Crystal  Symmetry  System  Functional  Remark  Result
Sn in place of Al at the 180° domain wall on (10-10) in wurtzite AlN  -  the zigzag inversion boundary IDB*, charge +1, one defect per 93 Å² of wall, wall moving held flat  r2SCAN on r2SCAN+rVV10 geometries  not checked against measurements; uncorrected for its images' field, which can attract the wall  barrier to the wall stepping through the defect in the more favorable direction 3.005 eV; barrier to the wall stepping through the defect in the less favourable direction 3.086 eV; maximum cumulative energy rise as the domain wall passes the defect, easier direction 3.219 eV; overall barrier to wall passage through the defect, higher-barrier direction 3.234 eV
m-HfO2  -  sodium at the hafnium position, charge -2, spin 1/2, about C1 symmetry, nucleus: Hf with 7 O at 1.98 to 2.28 Å, 4.68 Å from the atom with the most spin  DFT-HSE06  this charge is never the stable one  spin-up minus spin-down electron count in the atom's Voronoi cell 0.000 electrons
methylated amorphous SiO2 with 2.8 Si-CH3/nm² and 1.4 OH/nm² (model of SiOCH)  -  reaction O-H* + GeCl4 → O-GeCl3* + HCl, cell footprint 1.45 nm², gas pressure set to 10 Pa  transition-state theory on rev-vdW-DF2//r2SCAN+rVV10  not checked against measurements; one patch of a glass that a learned potential made; the slab may have a lower form  k_B T² d ln k_des/dT for the gaseous product at 250 °C 0.18 eV; decadic logarithm of the rate constant for release of the gaseous product from the surface in s⁻¹ at 250 °C 12.6
monoclinic (P21/c) HfO2 with Al on 6.25% of the cation sites and compensating vacancies on 1.56% of the O sites, with the dopants filling adjacent cation planes in turn, normal to the polar phase's c axis  -  stress-free, Hf30Al2O63 cell  DFT (LDA)  not checked against measurements  pseudocubic lattice parameter, shortest axis 5.036 angstrom; middle pseudocubic lattice parameter 5.110 angstrom; largest pseudocubic lattice parameter 5.209 angstrom
4-cation-layer free-standing (100) slab of α-PbO2-structured GeO2 (Pbcn)  -  4.3 x 5.3 x 4.8 Å reference cell for hkl, uncovered surfaces  r2SCAN+rVV10  not checked against measurements  average Bader charge on the cations of cation plane 1, counting inwards from the surface (mean of the two sides) 2.46 e; average Bader charge on the cations of cation plane 2, counting inwards from the surface (mean of the two sides) 2.58 e
bare NiSi(010), in the setting Pnma, whose b is the shortest axis  -  C atom (bonded to 3 H and N; one of 2 alike) of intact adsorbed SiMe3(NMe2), coverage 0.89 per nm²  PBEsol ΔSCF on r2SCAN+rVV10 geometries  not checked against measurements; the thin slab distorts; the surface is metastable, as it has a lower form  shift in carbon 1s binding energy, after adding the work function of the surface without adsorbate, from that of C bonded to 3 H and one N in N,N-dimethyltrimethylsilylamine vapour -0.56 eV
near-interfacial V_O defect with one Cl atom added, a-SiO2 on a-InGaZnO4  -  distance from interface 2 into the amorphous InGaZnO4: 1.2 Å  DFT-r2SCAN  one site in one model; shallow levels aren't counted  lowest-formation-energy charge state across the whole amorphous InGaZnO4 band gap 1 e
pristine Ru(0001)  -  reaction iPrOH → C3H7O* + H* (by C-H scission; iPrOH = isopropanol), 1.01 nm² periodic slab model  optB88-vdW//r2SCAN+rVV10  not checked against measurements  reaction energy to the adsorbed products relative to the separated reactants (annealed surface) -1.00 eV
180° domain wall on the (10-10) plane in wurtzite ZnSe  -  (10-10) inversion domain boundary, IDB* structure, ε_xx = ε_yy = +3% with z ∥ c  LDA on r2SCAN+rVV10 geometries  not checked against measurements  σ_DW 117.5 mJ/m²; activation energy per unit area for moving the entire domain wall one step 215.7 mJ/m²
the gas-phase dissociative ionization e⁻ + c-C4H8 → C4H7 (SMILES [CH]1CCC1) + H⁺ + 2 e⁻  -  parent molecule: cyclobutane  CCSD(T)//ωB97X-D3(BJ)  -  E_th (thermochemical, 0 K) 17.83 eV
theta-Al2O3  C2/m  vacancy of Al next to a vacancy of O, charge 0, spin 1/2, on the Al site with 4 O at a mean 1.77 Å and the O site with 3 Al at a mean 1.83 Å, about Cs symmetry, nucleus: Al with 4 O at 1.73 to 1.80 Å, 3.37 Å from the atom with the most spin, mean of 2 alike  DD-PBE0 on HSE06 geometries  the isotropic part lacks core polarization  isotropic component of the aluminum-27 hyperfine interaction -0.41 MHz; ²⁷Al dipolar hyperfine coupling b (A_∥ = a_iso + 2b) 0.49 MHz
dissociative attachment of a free electron to HfHF (gas phase, products HfF⁻ and H)  -  -  CCSD(T)//ωB97X-D3(BJ)  not checked against measurements  E_th (thermochemical, 0 K) 2.52 eV
amorphous form of InGaZnO4  -  Ga atom (with a share of the trapped electrons; neighbours O at 1.92, 1.93, 1.95 and 2.02 Å; nearest metal Zn at 3.07 Å; 1.85 Å from the defect) at an O vacancy (charge 0; the missing O was bonded to 3 In and 1 Ga; nearest metals Ga at 1.8 Å, In at 2.0 Å, In at 2.3 Å, In at 2.6 Å and Ga at 3.6 Å)  r2SCAN ΔSCF  not checked against measurements; a learned potential made the glass; it may ionize in a larger cell  ΔE_B(Ga 2p) with respect to the pristine-film Ga average -0.22 eV
gas-phase dissociation SiH3(Me-amd) → SiH3 + Me-amd  -  Me-amd: N,N'-dimethylacetamidinato  ωB97M-V//ωB97X-D3(BJ)  not checked against measurements  bond cleavage energy at 0 K 3.95 eV
WCl5 on the bare TiN(100) surface  -  coverage 0.86 × 10¹⁴ cm⁻², molecular state  vdW-DF2  -  min. d(W–N), adsorbate W to surface N 2.18 angstrom
Ru adatom on Pd(100)  -  -  DFT-PBEsol  the same calculation in r2SCAN+rVV10 missed its lab check on metal adatoms  ΔE_ads from the free atom (negative = exothermic) -5.563 eV